- Pb2ZrTiO6 (PZT 50/50) (R3m, no. 160), Fe_{i} center: HSE06 hybrid DFT (remark: a lower state may be missing; this method missed its lab check on levels) zero-phonon line (ZPL) for electron capture at q = +3 2.12 eV, E_rel (e⁻ capture at q = +3) 1.30 eV, avg. phonon energy (e⁻ capture at q = +3) 74 meV, S (Huang–Rhys, lower bound) for e⁻ capture at q = +3 17.6, classical NMP barrier (e⁻ capture, initial charge state +3) 0.13 eV, vertical emission energy for radiative electron capture by the +3 state 0.82 eV
- diamond(111), with one H on each top C atom, after adsorbing 1.1 HF per nm², reaction HF(g) → HF(surface, split or whole), 0.88 nm² cell: HSE06//r2SCAN+rVV10 (remark: r2SCAN+rVV10 missed its lab check on metals; a rebuilt layer, which a real surface needn't reach; this coverage is unstable against its neighbours, or a lower structure was missed) average reaction energy from zero to this coverage 2.96 eV
- thermal ALD cycle WBr5 / purge / N2H4 / purge for W on W(110), doses: 10 Pa for 2 s then 100 Pa for 10 s, with 5 s purges: a mean-field microkinetic model on optB88-vdW//rev-vdW-DF2 (worse than guessing on published processes) (remark: this model missed its lab check; saturation is unsure, as dense layers rebuild the surface; no growth of W; that may be false, as this functional puts deposition too far uphill) net growth per cycle of tungsten at a deposition temperature of 400 °C -0.10 atoms/nm²
- a-InGaZnO4 with OH coverage of 6.9 nm⁻², Si atom (in a molecule with no bond to the surface; bonded to 3 H and N) of intact adsorbed SiH3(NiPr2), coverage 0.86 per nm²: PBEsol ΔSCF on r2SCAN+rVV10 geometries (remark: its lab check passed, but had no case like this; one small patch, and a learned potential made the glass; the surface is metastable, as it has a lower form) Si 2p3/2 binding energy (referenced to the vacuum level of the adsorbate-free surface, calibrated to one measured line) 105.59 eV
- monoclinic hafnia (P21/c, no. 14), La_{Hf}–S_{O} pair, in its lowest form at each charge: DD-r2SCAN (remark: not checked against measurements) defect relaxation volume in charge state -1 at EF = E_VBM 16.1 Å3, defect relaxation volume in charge state -1 at EF = E_CBM 14.9 Å3, change in formation energy per unit tensile biaxial strain in the (001) plane for charge state -1 with the Fermi level at the valence band maximum -559 meV/%, first derivative of the defect formation energy with respect to tensile strain, [100] uniaxial stress, q = -1, Fermi level pinned at the top of the valence band -119 meV/%
- amorphous In-Ga-Zn oxide (In:Ga:Zn = 1:3:6), O atom (bonded to 3 Ga; 3.98 Å from the defect) at an O vacancy holding two H (charge +2; as one H on metal and a hydroxyl; the missing O was bonded to 4 Zn; nearest metals Zn at 1.8 Å, Zn at 2.1 Å, Zn at 2.7 Å, Zn at 2.9 Å and Ga at 3.5 Å): HSE06 on r2SCAN geometries (remark: such values missed their lab check; a learned potential made the glass) electric quadrupole coupling constant C_Q of the O-17 nucleus 5.63 MHz
- gaseous Sc(iPr)Cl2⁻, doublet, rearranged, anion of: dichloro(isopropyl)scandium: ωB97X-D3(BJ) E_ZPE 2.523 eV
- Mo (molybdenum) (Im-3m, no. 229), Ni-O pair (Ni on Mo's site and interstitial O), 108-site supercell: PBEsol on rescaled r2SCAN geometries (remark: not checked against measurements; the interaction reaches far, so further shells and periodic images may matter; only an order of magnitude, with no vibrational entropy) log₁₀ Keq for the pairing reaction X + Y ⇌ XY at 100 °C (dilute limit, concentrations normalized per host atom) 16.0, log₁₀ Keq for the pairing reaction X + Y ⇌ XY at 400 °C (dilute limit, concentrations normalized per host atom) 9.0